First-principles data

r²SCAN+rVV10 run on CaAu6Ge2 (space group P4/mmm), neutral Au vacancy (14-fold site), 36-atom cell finished: density of states within about 0.4 eV of the Fermi level = 0.305 states/eV per atom
mBEEF run on Sr3ZnPtO6 (space group #167), point defect Sb_Pt, 1/4 substitution finished: calculated widest gap near the Fermi level = 2.797 eV, calculated gap between filled and empty levels = 0.000 eV